Calculated properties

| Compound | Symmetry | System | Theory | Remark | Result |
|---|---|---|---|---|---|
| B2 RuSc | - | - | LAK | not checked against measurements | A_FS (sum of spin-up and spin-down) 45.6 Å⁻²; mean Fermi velocity v_F 7.83 ×10⁵ m/s; density of states at the Fermi level 0.667 states/(eV atom) |
| gas-phase dissociative electron attachment e⁻ + Ru(allyl)2(CO) → Ru(allyl)2⁻ + CO | - | - | ωB97M-V//ωB97X-D3(BJ) | not checked against measurements; far from the other functionals | E_th (thermochemical, 0 K) 0.57 eV |
| gas-phase dissociation GaCl(OEt)⁻ → GaCl⁻ + OEt | - | - | ωB97M-V//ωB97X-D3(BJ) | not checked against measurements; a structure keeps a stray imaginary mode | dissociation energy at 0 K 3.94 eV |
| F⁻-assisted hydrolysis of the Si–Si bond in the silicon cluster model SiH2(SiH3)-SiH3 in aqueous solution | - | 3 more waters included explicitly, 1 mol dm⁻³ etchant, proceeds directly with no adduct | ωB97M-V/C-PCM//B3LYP-D4 | this method missed its lab check; no saddle was found, so a constrained structure stands in for it | Gibbs energy change ΔG at 25 °C on going from the separate reactants to the first transition state (in which Si–O forms, Si–Si breaks and H is transferred) 100.8 kJ/mol |
| Ru5Si3 | Pbam, orthorhombic | - | r2SCAN+rVV10//rev-vdW-DF2 | - | heat of formation at 298 K from harmonic phonons -0.464 eV per atom |
| gas-phase reaction Si2H6 + HF → SiH3F + SiH4 | - | - | r2SCAN-D4//PBE0-D3(BJ) | not checked against measurements; the barrier from the reactants' complex may be much higher | one-step activation enthalpy at 298 K relative to the separated reactants 123.5 kJ/mol |
| rutile-structured TiO2 | - | (100) film strained 50% of the way to the lattice of MoO2, space group Pnnm | LDA | not checked against measurements | deformation energy vs. the unstressed lattice 35.9 meV per formula unit; mean biaxial stress (negative if compressive) -4.3 GPa; in-plane film strain due to the basal lattice mismatch (positive if tensile) 2.89 %; ε_in-plane imposed through lattice constant c (tensile strain positive) -2.76 % |
| monoclinic HfO2(001) hydroxylated to 7.6 bridged OH groups/nm² | - | Cl atom (bonded to Hf of the surface; accepting an H bond from O) of reacted SiMe3Cl (split into C3H9Si (on O) and Cl (on Hf)), adsorbed at an areal density of 0.95/nm² | r2SCAN+rVV10 | other products may be lower | bond length between adsorbate Cl and surface Hf 2.55 Å; H···acceptor distance of the hydrogen bond accepted from O 2.45 Å; z coordinate relative to the highest non-hydrogen atom of the slab without adsorbate 1.3 Å |
| asymmetric 27.8° grain boundary (2 -8 7)/(-10 4 1) (Σ13) in fcc Cu | - | - | LAK + Landauer transport | the same calculation in r2SCAN missed its lab check | areal resistance 0.179 fΩ m²; R̄ (incident from (2 -8 7) grain) 17.7 %; R̄ (incident from (-10 4 1) grain) 16.5 %; Landauer conductance per unit cross-sectional area 0.9559 ×10¹⁵ S/m² |
| amorphous In-Ga-Zn-O (In:Ga:Zn = 1:1:2) | - | Ga atom (bonded to 4 O at 1.84 to 1.91 Å), undefected host, quenched structure no. 6 | r2SCAN | such values missed their lab check; a learned potential made the glass | NQCC C_Q for Ga-71 6.2 MHz; EFG asymmetry parameter η 0.70 |
| gas-phase reaction [GaMeCl2]2 → 2 GaMeCl2 | - | - | a collision-limit estimate on CCSD(T)//PBE0-D3(BJ) | not checked against measurements | common logarithm of an upper bound on the high-pressure-limit rate constant in s⁻¹ at 200 °C 8.1; common logarithm of an upper bound on the high-pressure-limit rate constant in s⁻¹ at 300 °C 10.0; common logarithm of an upper bound on the high-pressure-limit rate constant in s⁻¹ at 400 °C 11.3 |
| diamond cubic silicon | Fd-3m, cubic | complex formed by a silicon self-interstitial and a substitutional arsenic impurity, charge +1, atom: As with 5 Si at 2.36 to 3.00 Å, part of the defect | HSE06 ΔSCF on r2SCAN geometries | such values missed their lab check; one k-point can split like atoms by about 0.3 eV | As 3d BE shift referenced to the arsenic-on-silicon defect with charge +1 -0.59 eV |
| Ru2Mg3 | P4132, cubic | r2SCAN-relaxed structure | PBEsol | - | ballistic conductance per unit area across the (001) plane 0.227 ×10¹⁵ S/m²; ballistic conductance per unit area across the (110) plane 0.235 ×10¹⁵ S/m²; ballistic conductance per unit area across the (111) plane 0.249 ×10¹⁵ S/m² |
| InGaZnO4 in the amorphous phase | - | O atom (bonded to 1 In, 1 Ga and 2 Zn; 3.90 Å from the defect) at an O vacancy (charge 0; the missing O was bonded to 2 In, 1 Ga and 1 Zn; nearest metals In at 2.0 Å, In at 2.1 Å, Ga at 2.4 Å, Zn at 2.4 Å and In at 3.2 Å) | r2SCAN | such values missed their lab check; a learned potential made the glass | ¹⁷O quadrupole coupling constant (C_Q) -1.43 MHz; EFG asymmetry parameter η 0.71 |
| tetragonal (P42/nmc) Hf0.5Zr0.5O2 with Ti on 6.25% of the cation sites | - | clamped to the polar phase's (111) plane at -3% biaxial strain, in its own lowest orientation, one quasi-random Hf15Zr15Ti2O64 cell | r2SCAN | the same calculation in r2SCAN+rVV10 missed its lab check; the tetragonal cell is distorted, and is tetragonal only on average; linear only in small fields | ε_r^S (static, mean) 28.8; clamped static out-of-plane κ for a fourfold axis about 55° to the film normal 30.2; smallest principal value of ε_r^S (static) 16.8; middle eigenvalue of the static dielectric tensor at fixed strain 32.3; ε_max^S (static, largest principal value) 37.3 |
| O adatom on free-standing monolayer BiOCl | - | - | r2SCAN+rVV10 | the same atoms are lower as another defect; such values missed their lab check | (0/−1) level relative to the valence band maximum 1.44 eV; (0/−1) level's depth below the conduction band minimum 1.76 eV; defect level ε(0/-1) with respect to the vacuum level -6.27 eV; (−1/−2) level relative to the valence band maximum 2.03 eV; (−1/−2) level's depth below the conduction band minimum 1.17 eV; defect level ε(-1/-2) with respect to the vacuum level -5.68 eV |
| wurtzite gallium nitride | - | complex formed by a nitrogen self-interstitial and the hydrogen interstitial, charge +1, C1 symmetry, local vibrational mode: the 4th highest of 7, a bend or wag of H across its bond to N | r2SCAN | - | H→D isotope shift of the defect's harmonic vibrational frequency -300.6 1/cm; harmonic isotopic frequency ratio ω_H/ω_D (D substituted for the H atom of the defect) 1.367; harmonic ¹⁴N → ¹⁵N isotope shift for the defect N atom -1.4 1/cm |
| the gas-phase dissociative ionization e⁻ + Ru(PhEt) → Ru + PhEt⁺ + 2 e⁻ | - | PhEt: ethylbenzene | B2GP-PLYP-D3(BJ)//ωB97X-D3(BJ) | not checked against measurements; an atom's spin-orbit lowering may be too small | E_th (thermochemical, 0 K) 10.81 eV |
| CoAl (cobalt aluminide) | Pm-3m, cubic | unsupported 0.2-nm-thick nanosheet with (110) faces, made, thickness of 1 atomic plane | r2SCAN on rescaled PBEsol geometries | not checked against measurements | excess energy with respect to bulk at 0 K 1.397 eV per atom; excess energy per unit nominal surface area at 0 K 1.99 J/m^2 |
| bare tungsten(110) | - | Mo(C6H6)2 adsorbed on a full inhibitor layer of (dimethylamino)trimethylsilane (bound by SiMe3(NMe2) → SiC5H14N* + ½ H2; 2.0 per nm²), less one molecule per cell,, 1.48 nm² periodic slab model | transition-state theory on optB88-vdW//r2SCAN+rVV10 | not checked against measurements; a structure isn't fully relaxed; with estimated vibrations | Arrhenius activation energy for molecular desorption (250 °C) 3.04 eV; log10 k_des (k_des in s⁻¹) for desorption of the intact molecule at 150 °C -18.6; log10 k_des (k_des in s⁻¹) for desorption of the intact molecule at 250 °C -11.7; log10 k_des (k_des in s⁻¹) for desorption of the intact molecule at 350 °C -7.0 |
| the gas-phase reaction ScCp2(NMe2) → ScCp2 + NMe2 | - | - | a collision-limit estimate on CCSD(T)//PBE0-D3(BJ) | not checked against measurements | common logarithm of an upper bound on the high-pressure-limit rate constant in s⁻¹ at 200 °C -16.3; common logarithm of an upper bound on the high-pressure-limit rate constant in s⁻¹ at 300 °C -9.9; common logarithm of an upper bound on the high-pressure-limit rate constant in s⁻¹ at 400 °C -5.5 |
| added Cu atom in hydrogenated amorphous silicon carbide with 42% H (SiC:H) | - | total cell charge +1, mean over cells of the lowest-energy site | r2SCAN | the glass is a bond-switching model | total magnetic moment 0 Bohr magnetons |
| gas-phase dissociative electron attachment e⁻ + Ir(EtCp)(C2H4)2 → Ir(EtCp)(C2H4)⁻ + C2H4 | - | - | PBE0-D3(BJ)//ωB97X-D3(BJ) | not checked against measurements | E_th (thermochemical, 0 K) 1.38 eV |
| protolytic elimination of CH4 from Al(CH3)2Cl + N2H4 to form Al(NH2NH)(CH3)Cl in the gas phase | - | - | ωB97M-V//ωB97X-D3(BJ) | this method missed its lab check on activation energies | enthalpy of activation at 298 K (singlet pathway, from separated reactants) 15.8 kJ/mol |
| ZrO2 in the tetragonal P42/nmc structure with Lu replacing 18.8% of the cations, charge-balanced by vacancies on 4.69% of the O sites | - | 0 GPa, Zr26Lu6O61 quasirandom supercell, single configuration | HSE06 on r2SCAN+rVV10 geometries | not checked against measurements; the polar phase is strongly distorted; nearer to cubic than to tetragonal | E_HOMO − E_HOMO(polar Pca2_1 phase), anion-aligned -0.01 eV; conduction-band offset relative to the polar Pca21 phase (anion-aligned) 0.28 eV |
| the gas-phase ion-pair formation e⁻ + PhOMe → OPh⁻ + CH3⁺ + e⁻ | - | parent molecule: anisole | B2GP-PLYP-D3(BJ)//ωB97X-D3(BJ) | not checked against measurements | E_th (thermochemical, 0 K) 10.20 eV |
| CoSi2 (cobalt disilicide) | Fm-3m, cubic | unsupported 0.51-nm-thick nanosheet with (111) faces, made, [10-1] transport at 300 K, 5-atomic-layer slab with two Si-terminated surfaces, each cleaved 1.53 Å above the underlying Si layer | r2SCAN | not checked against measurements | Sharvin conductance per width G_Sh/W at a Fermi-level offset of -0.2 eV 6.20 G₀/nm; Sharvin conductance per width G_Sh/W at a Fermi-level offset of -0.1 eV 6.04 G₀/nm; Sharvin conductance per width G_Sh/W at a Fermi-level offset of +0.1 eV 5.35 G₀/nm; Sharvin conductance per width G_Sh/W at a Fermi-level offset of +0.2 eV 5.55 G₀/nm |
| amorphous InGaO_x (In/Ga = 3/1) | - | Ga atom (bonded to 4 O; 2.90 Å from the defect) at an O vacancy holding one H (charge -1; as H on metal; the missing O was bonded to 1 In and 2 Ga; nearest metals Ga at 1.8 Å, In at 2.0 Å, Ga at 2.7 Å, Ga at 3.0 Å and Ga at 3.5 Å) | r2SCAN | not checked against measurements; a learned potential made the glass; it may ionize in a larger cell; metals trap two of the electrons, and in HSE06 such forms are almost never as stable as charge +1; without the cell's charged background, about 0.2 eV higher per unit of positive charge; with the core hole its sign may differ | ΔE_B(Ga 1s, initial state) with respect to the pristine-film Ga average -0.58 eV; defect-induced initial-state shift in the Ga 1s binding energy of the same atom -0.37 eV |
| clean (110) surface of molybdenum | - | surface Mo atom (bonded to 10 Mo, and to W and Cl of the adsorbate; level with the adsorbate-free surface's top heavy atom; one of 3 alike) beside the adsorbed product of the step WCl4* → WCl3* + Cl* (earlier: WCl5 dissociates at its bond to Cl), adsorbed at an areal density of 0.89/nm² | RPBE ΔSCF on r2SCAN+rVV10 geometries | its lab check passed, but had no case like this; the product may have lower forms | Mo 3d5/2 binding energy (referenced to the Fermi level, calibrated to one measured line) 227.63 eV; Mo 3d5/2 relative binding energy (substrate line set to zero) -0.26 eV |
| 4H-silicon carbide | P63mc, hexagonal | complex formed by the oxygen interstitial and the nitrogen interstitial, 4H polytype, +1 charge state, C site with 4 Si neighbors at 1.89 Å | r2SCAN | such values missed their lab check; the frozen core may make Si's shifts 10 to 20% too large | Si 2p binding energy shift relative to defect-free bulk in the initial-state approximation (single atom 1.3 Å from the defect centre) 0.66 eV; initial-state chemical shift of the Si 2p binding energy with respect to the defect-free host, averaged over 2 atoms located 2.5 Å from the center of the defect 0.11 eV; Si 2p binding energy shift relative to defect-free bulk in the initial-state approximation (single atom 2.7 Å from the defect centre) 1.02 eV; Si 2p binding energy shift relative to defect-free bulk in the initial-state approximation (single atom 3.1 Å from the defect centre) 0.23 eV; Si 2p binding energy shift relative to defect-free bulk in the initial-state approximation (single atom 3.2 Å from the defect centre) 0.50 eV; initial-state chemical shift of the Si 2p binding energy with respect to the defect-free host, averaged over 2 atoms located 3.7 Å from the center of the defect 0.23 eV |
| NiTaP | Pnma, orthorhombic | geometry optimized at the r²SCAN level, axis convention b < a < c | LAK | - | mean Fermi velocity v_F 4.87 ×10⁵ m/s |
| O vacancy in the vicinity of the a-InGa3Zn2O8/a-Al2O3 interface | - | layer: amorphous Al2O3, distance from interface 1: 3.2 Å, bonded atoms: 4 Al, Fermi level: VBM of a-InGa3Zn2O8, reference: O2 molecules | HSE06 | one site in one model; a lower structure may be missing; not checked against measurements | formation energy of the defect with charge q = +2 -1.51 eV |